First-principles data

orthorhombic SrPdNiAl5 (Imm2) | PBEsol (remark: without LO-TO splitting) | highest Γ-point phonon frequency: 431 1/cm
Hf4InGaN2 (P-6m2) | PET-MAD-S 1.6 (machine-learned potential) (remark: without LO-TO splitting) | highest Γ-point phonon frequency: 526 1/cm
orthorhombic TaPt (Pmma) | EAM (force field) (remark: doubtful: it relaxed to a cell whose proportions differ from the given one's by over 8%; without LO-TO splitting) | highest Γ-point phonon frequency: 168 1/cm
W3Mo2Ni (Amm2) | PET-OMat-S (machine-learned potential) (remark: without LO-TO splitting) | highest Γ-point phonon frequency: 242 1/cm
orthorhombic InAlS3 (Cmc2_1) | rVV10 (remark: without LO-TO splitting) | highest Γ-point phonon frequency: 455 1/cm
monoclinic Na3Tl2Br5 (C2/m) | PBEsol (remark: without LO-TO splitting) | highest Γ-point phonon frequency: 197 1/cm
Ti3Co2Al3 (P-62m) | PBEsol (remark: without LO-TO splitting) | highest Γ-point phonon frequency: 373 1/cm
orthorhombic AgCoF4 (Cmmm) | PBEsol+U (remark: not the ground state; without LO-TO splitting) | highest Γ-point phonon frequency: 549 1/cm
monoclinic BaRu2O8 (C2/m) | PBEsol (remark: without LO-TO splitting) | highest Γ-point phonon frequency: 899 1/cm
orthorhombic GaAlSe3 (Cmc2_1) | rVV10 (remark: without LO-TO splitting) | highest Γ-point phonon frequency: 312 1/cm
monoclinic Hf2ZrS4Se2 (C2) | rVV10 (remark: without LO-TO splitting) | highest Γ-point phonon frequency: 303 1/cm
orthorhombic La3Pt2NiZnSn2 (Amm2) | PBEsol (remark: without LO-TO splitting) | highest Γ-point phonon frequency: 195 1/cm
tetragonal FePd2Zn (P4/mmm) | SevenNet-l3i5 (machine-learned potential) (remark: without LO-TO splitting) | highest Γ-point phonon frequency: 277 1/cm
HfRuCoAl (F-43m) | MACE-MPA-0 (machine-learned potential) (remark: without LO-TO splitting) | highest Γ-point phonon frequency: 293 1/cm
cubic Ni4CuSe8 (F-43m) | PBEsol (remark: without LO-TO splitting) | highest Γ-point phonon frequency: 274 1/cm
FePd4 (I4/m) | MEAM (force field) (remark: without LO-TO splitting) | highest Γ-point phonon frequency: 185 1/cm
orthorhombic ZrGeSeTe3 (Cmc2_1) | PET-MAD-S 1.6+D3(BJ) (machine-learned potential) (remark: without LO-TO splitting) | highest Γ-point phonon frequency: 236 1/cm
orthorhombic BaSr2Zn4 (Immm) | PBEsol (remark: without LO-TO splitting) | highest Γ-point phonon frequency: 150 1/cm
orthorhombic Ba2TiS3Se (Immm) | PET-OMat-S (machine-learned potential) (remark: without LO-TO splitting) | highest Γ-point phonon frequency: 279 1/cm
hexagonal Pd3Cu (P6_3/mmc) | LDA (remark: without LO-TO splitting) | highest Γ-point phonon frequency: 260 1/cm
orthorhombic Fe5Co6Si (Immm) | r2SCAN (remark: without LO-TO splitting) | highest Γ-point phonon frequency: 330 1/cm
HfZn8 (I4/mmm) | MACE-MPA-0 (machine-learned potential) (remark: without LO-TO splitting) | highest Γ-point phonon frequency: 166 1/cm
La3Ru2Cu4 (C2/m) | MACE-MPA-0 (machine-learned potential) (remark: without LO-TO splitting) | highest Γ-point phonon frequency: 217 1/cm
Co2PdNi (P-6m2) | PBEsol (remark: without LO-TO splitting) | highest Γ-point phonon frequency: 306 1/cm
tetragonal YPd7Si2 (I4/mmm) | PBEsol (remark: without LO-TO splitting) | highest Γ-point phonon frequency: 382 1/cm
orthorhombic Y3AlSe2 (Immm) | PBEsol (remark: without LO-TO splitting) | highest Γ-point phonon frequency: 301 1/cm
orthorhombic Co2PtNi3 (Amm2) | EAM (force field) (remark: without LO-TO splitting) | highest Γ-point phonon frequency: 304 1/cm
tetragonal Mg5HfAg4 (P4/mmm) | PBEsol (remark: without LO-TO splitting) | highest Γ-point phonon frequency: 246 1/cm
monoclinic Y5S6 (C2/m) | MACE-MPA-0 (machine-learned potential) (remark: without LO-TO splitting) | highest Γ-point phonon frequency: 291 1/cm
monoclinic Y3Pt2Ni (P2_1/m) | PBEsol (remark: without LO-TO splitting) | highest Γ-point phonon frequency: 182 1/cm
rhombohedral Y2Hf2Ir3 (R-3m) | PBEsol (remark: without LO-TO splitting) | highest Γ-point phonon frequency: 192 1/cm
tetragonal K4AgCl5 (I4) | PBEsol (remark: without LO-TO splitting) | highest Γ-point phonon frequency: 186 1/cm